Relaxed structures from a DFT study of the aqueous half-reaction [AsO2(HPO4)(OH)]²⁻ + 2 H⁺ + 2 e⁻ ⇌ [As(PO4)(OH)2]²⁻ + H2O; ligand, in any protonation state: phosphate

They can include metastable forms and fragments. Learned potentials proposed many of the starting structures.

A dissolved species (1 As, 2 H, 6 O and 1 P atoms, charge -2, singlet), relaxed in B3LYP-D4 in a continuum of water:
10
pbc="F F F"
As 0.092 0.255 -1.856
O 1.001 -0.631 -0.533
P 0.53 -0.569 1.06
O -0.9 -1.124 1.059
O 1.536 -1.416 1.802
O 0.565 0.923 1.412
O -1.558 -0.351 -1.411
O 0.058 1.869 -1.029
H 0.192 1.704 -0.048
H -1.517 -0.661 -0.457

A dissolved species (1 As, 2 H, 6 O and 1 P atoms, charge -2, singlet), relaxed in B3LYP-D4 in a continuum of water:
10
pbc="F F F"
As -1.542 -0.628 1
O -1.064 0.713 -0.303
P 0.45 0.859 -0.81
O 0.588 2.076 -1.672
O 0.88 -0.468 -1.402
O 1.26 1.111 0.563
O -0.187 -0.439 2.034
O -0.997 -2.03 -0.075
H -0.231 -1.702 -0.61
H 0.842 0.508 1.274

A dissolved species with 12 outer waters (1 As, 26 H, 18 O and 1 P atoms, charge -2, singlet), relaxed in B3LYP-D4 in a continuum of water:
46
pbc="F F F"
As -0.035 -0.386 -2.294
O 0.667 -0.92 -0.69
P 0.047 -0.535 0.77
O -1.355 -1.147 0.798
O 1.016 -1.132 1.774
O -0.005 0.998 0.804
O -1.739 -0.905 -1.94
O -0.148 1.385 -1.844
H -0.14 1.443 -0.846
H -1.835 -1.032 -0.962
O 2.388 2.441 -2.277
H 2.515 3.12 -1.597
H 1.465 2.122 -2.143
O 0.612 -4.305 -1.13
H 0.642 -5.262 -1.282
H -0.258 -4.144 -0.683
O -2.537 2.892 -1.828
H -1.691 2.421 -1.985
H -3.199 2.161 -1.826
O -4.13 0.594 -1.677
H -3.368 0.064 -1.99
H -4.064 0.5 -0.695
O -2.117 2.736 0.984
H -2.28 2.912 0.03
H -1.342 2.125 0.978
O 1.479 0.505 3.979
H 1.744 1.309 3.496
H 1.287 -0.129 3.25
O 2.251 -3.509 1.028
H 1.808 -2.674 1.303
H 1.724 -3.815 0.258
O 3.534 -0.003 1.214
H 3.242 0.915 1.397
H 2.72 -0.52 1.407
O -3.628 0.373 1.056
H -3.229 1.27 1.131
H -2.832 -0.212 1.004
O -1.691 -3.751 0.234
H -1.573 -2.791 0.469
H -2.475 -3.773 -0.335
O 2.091 2.337 1.794
H 1.296 1.905 1.376
H 2.126 3.237 1.44
O 3.89 0.158 -1.558
H 3.375 0.957 -1.805
H 3.753 0.068 -0.587

A dissolved species with 12 outer waters (1 As, 26 H, 18 O and 1 P atoms, charge -2, singlet), relaxed in B3LYP-D4 in a continuum of water:
46
pbc="F F F"
As -2.579 -0.408 0.912
O -2.098 0.686 -0.581
P -0.595 1.06 -0.935
O -0.574 2.124 -1.995
O 0.161 -0.216 -1.273
O -0.024 1.669 0.43
O -1.403 0.224 2.006
O -1.673 -1.883 0.231
H -0.874 -1.561 -0.24
H -0.464 1.157 1.209
O -0.706 -3.712 2.048
H -0.075 -4.277 1.577
H -1.078 -3.112 1.357
O 2.732 -1.096 1.879
H 1.91 -1.173 2.427
H 2.491 -1.567 1.048
O 1.82 -2.27 -0.474
H 1.211 -2.976 -0.21
H 1.237 -1.528 -0.753
O 0.368 -1.402 3.256
H 0.086 -2.289 2.942
H -0.272 -0.793 2.801
O -2.877 -2.546 -2.283
H -2.567 -2.372 -1.371
H -2.19 -2.11 -2.839
O 3.885 3.297 2.499
H 3.486 2.624 1.893
H 4.694 3.581 2.05
O 2.838 0.662 -1.901
H 1.924 0.314 -1.869
H 2.971 0.97 -0.979
O -1.403 1.326 -4.482
H -0.777 1.682 -5.13
H -1.086 1.666 -3.608
O -2.476 4.094 -1.759
H -3.222 3.661 -1.318
H -1.794 3.385 -1.835
O 2.752 1.425 0.841
H 2.778 0.525 1.261
H 1.794 1.597 0.717
O -0.772 -1.287 -3.641
H -0.368 -0.975 -2.797
H -1.035 -0.445 -4.074
O -2.282 1.071 4.41
H -1.973 0.756 3.519
H -1.901 0.439 5.036
